[PBEsol] O at the coincidence interface of Ir(111) with Ti-terminated TiN(111), one solute atom per 1.02 nm², matched at 16:13 surface cells, rotated by 13.9°, TiN strained by 0.8% and 0.8% (remark: not checked against measurements; an idealized interface, with no sites tried inside the TiN): impurity segregation energy from substitutional solution in bulk iridium, energetically most favourable site (negative if bound) = -3.25 eV
[PBEsol] Al segregant at the Σ11 (113)[1-10] STGB in fcc Ir, one solute atom per 0.86 nm² (remark: the same calculation in r2SCAN missed its lab check): impurity segregation energy from substitutional solution in bulk iridium, energetically most favourable site (negative if bound) = -0.23 eV